Calculated properties

Task: estimate the optB88-vdW result for CsRbMgSn (space group Amm2).
Answer: computed gap between filled and empty levels 0.082 eV

Q: What does DFT-LDA give for a Ga substitutional on Pb (site 1 of 4) in Pb7Se5Te2 (space group C2/m) (1/21 substitution)?
A: The computed gap between filled and empty levels is 0.000 eV.